crystal  space group  case  theory  remark  result
AsTe$_2$  R-3m  keeping the AsSe$_2$ lattice  optB86b-vdW  -  DOS within ~0.2 eV of E$_F$ 0.517 states/eV per atom
ZrCo3  Pm-3m  -  PBEsol  -  DOS within ~0.2 eV of E$_F$ 1.275 states/eV per atom; ⟨v$_F$⟩ 2.436 10⁵ m/s; arithmetic mean of the Voigt and Reuss shear moduli 76.72 GPa; Young's modulus (Voigt–Reuss–Hill average) 203.3 GPa; single-crystal elastic constant C11 257.2 GPa; single-crystal elastic constant C12 161.5 GPa
RuNiAu5Al  Pmm2  -  r2SCAN  -  DOS within ~0.2 eV of E$_F$ 0.814 states/eV per atom
AuCu  Pm-3m  (001) in-plane biaxial strain of +2.4%, no out-of-plane cell relaxation  PBEsol  -  DOS within ~0.2 eV of E$_F$ 0.313 states/eV per atom; ⟨v$_F$⟩ 10.54 10⁵ m/s; ΔE vs. the undeformed cell 14.57 meV/atom; mean in-plane stress σ$_∥$ (positive = tensile) 6.849 GPa
SnAu$_2$InBi  P3m1  -  LDA  -  DOS within ~0.2 eV of E$_F$ 0.371 states/eV per atom
Cu$_2$RhCo$_4$Ni  P4/mmm  -  HLE17  -  DOS within ~0.2 eV of E$_F$ 0.842 states/eV per atom; spin polarisation near the Fermi level -70.62 %; largest local spin magnetic moment μ$_{spin}$ 1.794 μ_B
WRuCoAl  Pmmm  -  PBEsol+SOC  -  DOS within ~0.2 eV of E$_F$ 0.564 states/eV per atom; largest local spin magnetic moment μ$_{spin}$ 1.201 μ_B; largest orbital moment magnitude on any atom 0.068 μ_B
MnFe$_3$Pd$_3$Ni  Pmm2  -  PBEsol  doubtful: the average over energy may be far from the value at the Fermi level itself, and can even change the other way  DOS within ~0.2 eV of E$_F$ 0.697 states/eV per atom
NiPd$_2$Sn$_4$  Cm  -4.5% isotropic strain within the (010) plane  BEEF-vdW  -  DOS within ~0.2 eV of E$_F$ 0.392 states/eV per atom
Hf3CoO  Cmcm  -  HSE06  -  DOS within ~0.2 eV of E$_F$ 0.342 states/eV per atom
Sr$_4$CuAg$_3$Zn$_2$  Cm  -1% isotropic strain within the (001) plane  HSE06  doubtful  DOS within ~0.2 eV of E$_F$ 0.448 states/eV per atom
Cd$_4$HgO$_5$  I4/m  -  SCAN  -  DOS within ~0.2 eV of E$_F$ 0.141 states/eV per atom
Ge$_2$MnTe$_4$  R-3m  -  rev-vdW-DF2  -  DOS within ~0.2 eV of E$_F$ 0.550 states/eV per atom; spin polarisation near the Fermi level 10.96 %; largest local spin magnetic moment μ$_{spin}$ 3.171 μ_B
Fe$_2$TlSe$_2$  I4/mmm  -  WC  -  DOS within ~0.2 eV of E$_F$ 0.595 states/eV per atom; spin polarisation near the Fermi level 19.78 %; largest local spin magnetic moment μ$_{spin}$ 2.513 μ_B; MAE per atom (> 0 for easy axis) -0.130 meV/atom; magnetocrystalline anisotropy energy density (positive for an easy axis) -1.061 MJ/m³; m$_L$ (most magnetic element) 0.095 μ_B
Fe4CoSn2  R-3m  -  r2SCAN  -  DOS within ~0.2 eV of E$_F$ 0.492 states/eV per atom; spin polarisation near the Fermi level -31.66 %; largest local spin magnetic moment μ$_{spin}$ 2.756 μ_B
Fe3Co2Ni5  P3m1  -  PBEsol  -  DOS within ~0.2 eV of E$_F$ 1.259 states/eV per atom; spin polarisation near the Fermi level -47.22 %; largest local spin magnetic moment μ$_{spin}$ 2.358 μ_B
LuZrFeGe2  C2/m  -  TM  -  DOS within ~0.2 eV of E$_F$ 0.659 states/eV per atom
BaCaTaNbO$_6$  F-43m  under uniaxial strain of +2% in the [001] direction  SOGGA  -  DOS within ~0.2 eV of E$_F$ 0.252 states/eV per atom; ΔE vs. the undeformed cell 5.074 meV/atom; uniaxial normal stress (compression negative) 6.271 GPa
HfZrNi$_4$  F-43m  -  optB86b-vdW  -  DOS within ~0.2 eV of E$_F$ 0.880 states/eV per atom
Mg$_4$Pd$_3$In  P4/mmm  under uniaxial strain of +1.2% in the [001] direction  rSCAN  -  DOS within ~0.2 eV of E$_F$ 0.314 states/eV per atom
MgIrRhAl  F-43m  -  SOGGA  -  DOS within ~0.2 eV of E$_F$ 0.263 states/eV per atom; ⟨v$_F$⟩ 9.379 10⁵ m/s; arithmetic mean of the Voigt and Reuss shear moduli 111.2 GPa; Young's modulus (Voigt–Reuss–Hill average) 280.1 GPa; single-crystal elastic constant C11 326.3 GPa; single-crystal elastic constant C12 127.2 GPa
TiCo2NiAl2  Amm2  -  MS-B86bl  -  DOS within ~0.2 eV of E$_F$ 0.689 states/eV per atom
indium monobismuthide (InBi)  P4/nmm  -  r2SCAN  doubtful: the k-mesh, or the interpolation on it, may be too coarse  DOS within ~0.2 eV of E$_F$ 0.233 states/eV per atom; ⟨v$_F$⟩ 6.120 10⁵ m/s
Ge$_3$Sn$_4$C$_3$  R3m  -  r2SCAN  -  DOS within ~0.2 eV of E$_F$ 0.299 states/eV per atom
niobium monoselenide (NbSe)  P6$_3$/mmc  -  LDA  -  DOS within ~0.2 eV of E$_F$ 0.728 states/eV per atom; ⟨v$_F$⟩ 5.012 10⁵ m/s
Hf$_2$ScN  P6$_3$/mmc  +3% isotropic strain within the (10-10) plane  mBEEF  -  DOS within ~0.2 eV of E$_F$ 0.879 states/eV per atom
Ca$_2$Fe$_2$Pb$_2$C  C2/m  (001) in-plane biaxial strain of -4.5%, no out-of-plane cell relaxation  PBEsol  -  DOS within ~0.2 eV of E$_F$ 0.562 states/eV per atom; ΔE vs. the undeformed cell 41.38 meV/atom; mean in-plane stress σ$_∥$ (positive = tensile) -8.027 GPa
LiMgPtBi  F-43m  -  BLYP  -  DOS within ~0.2 eV of E$_F$ 0.265 states/eV per atom; ⟨v$_F$⟩ 6.290 10⁵ m/s
A15 Ta$_3$Au  Pm-3n  under uniaxial strain of -2.4% in the [110] direction  r2SCAN  -  DOS within ~0.2 eV of E$_F$ 1.338 states/eV per atom; ΔE vs. the undeformed cell 4.673 meV/atom; uniaxial normal stress (compression negative) -3.932 GPa
Ti$_5$Nb$_4$Al  P4/mmm  -  optB86b-vdW  -  DOS within ~0.2 eV of E$_F$ 1.697 states/eV per atom
V7Cu  I4/mmm  -  PBEsol  -  DOS within ~0.2 eV of E$_F$ 1.194 states/eV per atom
Sr$_2$ZrRuO$_6$  Fm-3m  -  r²SCAN+rVV10  -  DOS within ~0.2 eV of E$_F$ 0.246 states/eV per atom; spin polarisation near the Fermi level -100 %; largest local spin magnetic moment μ$_{spin}$ 1.461 μ_B